Simulation summary

Compound, Space group, Case, measured, Theory, Remark, Result
"Cu interstitial in hydrogenated amorphous silicon carbonitride (a-SiCN:H, 21 at.% H)", -, mean over the most stable site of each cell, -, DD-PBE0 on r²SCAN geometries, not checked against measurements; the glass is a bond-switching model; charge or spin leaves the guest in some cells; the guest binds to a flaw of the glass in some cells, (+/0) defect level above the top of the valence band 2.16 eV
hexagonal GaN, -, "point defect Rh_i, energetically preferred configuration in each charge state", -, DD-r²SCAN, not checked against measurements, "(+/0) defect level above the top of the valence band 2.34 eV; d(E_T − E_V)/dp, +1/0 level 21 meV/GPa; pressure coefficient of E_C − ε(+1/0) 17 meV/GPa"
m-HfO2, -, "point defect As_O, 3-coordinate O site, mean O–Hf bond length 2.08 Å, spin-only moments 1 μB (charge 0) and 0 μB (charge -1)", -, HISS, one charge is never the lowest (negative U); this method missed its lab check, (0/-) defect level above the top of the valence band 4.08 eV; (0/-) defect level below the bottom of the conduction band 2.50 eV
InGaZnO₄ (IGZO), P2/m, "Ga-site Tc, ordered cations, spin moment of 2 μB in the +2 charge state and 3 μB in the +1 charge state", -, DD-r²SCAN, -, (2+/+) defect level above the top of the valence band 2.43 eV; (2+/+) defect level below the bottom of the conduction band 1.65 eV
polar orthorhombic ZrO2, -, point defect Na_Zr, -, DD-RSH-CAM, -, (0/-) defect level above the top of the valence band 1.76 eV; (0/-) defect level below the bottom of the conduction band 4.71 eV; (-/3-) defect level above the top of the valence band 2.19 eV; (-/3-) defect level below the bottom of the conduction band 4.27 eV
an adatom of S on free-standing monolayer GaS, -, -, -, dielectric-dependent range-separated hybrid r²SCAN, the same atoms are lower as another defect; such values missed their lab check, (+/0) defect level above the top of the valence band 0.71 eV; (+/0) defect level below the bottom of the conduction band 3.59 eV; ε(+1/0) vs. vacuum -6.63 eV; (0/-) defect level above the top of the valence band 3.71 eV; (0/-) defect level below the bottom of the conduction band 0.58 eV; ε(0/-1) vs. vacuum -3.63 eV
Sb_Mo in free-standing monolayer 2H-MoTe2, -, -, -, dielectric-dependent range-separated hybrid r²SCAN, such values missed their lab check, (0/-) defect level above the top of the valence band 1.10 eV; (0/-) defect level below the bottom of the conduction band 0.80 eV; ε(0/-1) vs. vacuum -4.30 eV
Te adsorbed on free-standing single-layer GaTe, -, -, -, dielectric-dependent range-separated hybrid r²SCAN, such values missed their lab check, (+/0) defect level above the top of the valence band 0.39 eV; (+/0) defect level below the bottom of the conduction band 2.44 eV; ε(+1/0) vs. vacuum -5.70 eV; (0/-) defect level above the top of the valence band 2.66 eV; (0/-) defect level below the bottom of the conduction band 0.18 eV; ε(0/-1) vs. vacuum -3.43 eV
cristobalite-like GeSe2, I-42d, point defect Cr_Ge, -, r²SCAN+rVV10 with HSE06 band edges, less sure for a partly filled d or f shell; this method missed its lab check, (+/0) defect level above the top of the valence band 0.28 eV; (+/0) defect level below the bottom of the conduction band 2.09 eV; (0/-) defect level above the top of the valence band 1.21 eV; (0/-) defect level below the bottom of the conduction band 1.17 eV; (-/2-) defect level above the top of the valence band 2.07 eV; (-/2-) defect level below the bottom of the conduction band 0.31 eV
Cl adatom on a freestanding h-BN monolayer, -, -, -, r²SCAN+rVV10, the carrier is lower when delocalised; such values missed their lab check, (+/0) defect level above the top of the valence band -0.89 eV; ε(+1/0) vs. vacuum -6.93 eV
an adatom of H on free-standing monolayer SnO, -, -, -, rev-vdW-DF2, one charge is never the lowest in HSE06 (negative U); such values missed their lab check, (+/0) defect level above the top of the valence band 1.81 eV; (+/0) defect level below the bottom of the conduction band 1.23 eV; ε(+1/0) vs. vacuum -3.77 eV; (0/-) defect level above the top of the valence band 1.52 eV; (0/-) defect level below the bottom of the conduction band 1.53 eV; ε(0/-1) vs. vacuum -4.07 eV
t-Te, -, point defect Br_Te, -, DD-RSH-CAM, "an unsure finite-size correction; spin-orbit coupling matters here, and is left out; a charge may not be stable; this method missed its lab check", (+/0) defect level above the top of the valence band 0.38 eV; (+/0) defect level below the bottom of the conduction band 0.06 eV; (0/-) defect level above the top of the valence band 0.41 eV; (0/-) defect level below the bottom of the conduction band 0.03 eV
β-Si3N4, P63/m, "As on Si's site, in its lowest form at each charge", -, HSE06 hybrid DFT, not checked against measurements, "(+/-) defect level above the top of the valence band 3.13 eV; d(E_T − E_V)/dp, +1/-1 level 8 meV/GPa; pressure coefficient of E_C − ε(+1/-1) 6 meV/GPa"
diamond cubic Si, Fd-3m, "Sn on Si's site next to interstitial C, in its lowest form at each charge", -, r2SCAN meta-GGA, -, "(0/-) defect level above the top of the valence band 0.74 eV; d(E_T − E_V)/dp, 0/-1 level -8 meV/GPa; pressure coefficient of E_C − ε(0/-1) -10 meV/GPa"
α-quartz SiO2, -, "point defect Fe_i, total magnetic moment 4 μB for q = 0 and 3 μB for q = -1", -, r2SCAN meta-GGA, the spin is unsure; this method missed its lab check, (0/-) defect level above the top of the valence band 5.49 eV; (0/-) defect level below the bottom of the conduction band 1.12 eV
monoclinic YAl₃N₄, "Cm, #8", "Mn-for-Y substitution, chemically ordered alloy", -, HSE06 hybrid DFT, less sure for a partly filled d or f shell; the host's gap may be too narrow; this method missed its lab check, (2+/+) defect level above the top of the valence band 0.63 eV; (2+/+) defect level below the bottom of the conduction band 3.11 eV; (+/0) defect level above the top of the valence band 1.29 eV; (+/0) defect level below the bottom of the conduction band 2.45 eV; (0/-) defect level above the top of the valence band 2.10 eV; (0/-) defect level below the bottom of the conduction band 1.64 eV
β-Ga2O3, -, "point defect Pb_Ga, 4i site, CN = 6 (O), mean d = 2.00 Å", -, HSE06 hybrid DFT, "spin-orbit coupling matters here, and is left out; the host's gap may be too narrow; this method missed its lab check", (+/-) defect level above the top of the valence band 3.41 eV; (+/-) defect level below the bottom of the conduction band 0.82 eV
molybdenite (MoS2), P63/mmc, point defect K_Mo, -, r²SCAN+rVV10 with HSE06 band edges, not converged with the cell's size, (0/-) defect level above the top of the valence band 0.37 eV; (0/-) defect level below the bottom of the conduction band 1.10 eV
α-Ge, -, "point defect Hg_Ge, total magnetic moment 2 μB for q = 0 and 1 μB for q = -1", "Ge (Fd-3m): defect level above the valence band 0.09 eV (for Hg, acceptor, lower level), defect level above the valence band 0.087 eV (single crystal, for Hg, first acceptor level)", HSE06 hybrid DFT, the spin is unsure; less sure for a partly filled level; depends on the cell's size, (0/-) defect level above the top of the valence band 0.17 eV; (0/-) defect level below the bottom of the conduction band 0.63 eV
zircon (ZrSiO4), -, "point defect H_i, energetically preferred configuration in each charge state", -, r2SCAN meta-GGA, not checked against measurements, "(+/-) defect level above the top of the valence band 3.85 eV; d(E_T − E_V)/dp, +1/-1 level 3 meV/GPa; pressure coefficient of E_C − ε(+1/-1) 25 meV/GPa"
HfZrO4, P21, "point defect C_Zr, atomically ordered alloy", -, HSE06 hybrid DFT, the carriers may be the host's own; a charge may not be stable; the host's gap may be too narrow, (4+/2+) defect level above the top of the valence band 0.75 eV; (4+/2+) defect level below the bottom of the conduction band 4.99 eV; (2+/0) defect level above the top of the valence band 0.96 eV; (2+/0) defect level below the bottom of the conduction band 4.79 eV
sapphire (Al2O3), -, "point defect Se_O, total magnetic moment 1 μB for q = +5 and 0 μB for q = +4", -, HSE06 hybrid DFT, it has rearranged away from the named sites; an unsure charge correction, (5+/4+) defect level above the top of the valence band 1.08 eV; (5+/4+) defect level below the bottom of the conduction band 7.04 eV
hexagonal CdSe, -, point defect F_Se, -, r²SCAN+rVV10 with HSE06 band edges + a hydrogenic model with r²SCAN's band mass, "spin-orbit coupling matters here, and is left out; this method missed its lab check", (+/0) defect level above the top of the valence band 1.57 eV; (+/0) defect level below the bottom of the conduction band 0.02 eV
interstitial O inside the layer in free-standing monolayer 2H-MoSe2, -, -, -, r²SCAN+rVV10+SOC, such values missed their lab check, (+/0) defect level above the top of the valence band -0.34 eV; (+/0) defect level below the bottom of the conduction band 1.81 eV; ε(+1/0) vs. vacuum -5.82 eV; (0/-) defect level above the top of the valence band 1.74 eV; (0/-) defect level below the bottom of the conduction band -0.28 eV; ε(0/-1) vs. vacuum -3.74 eV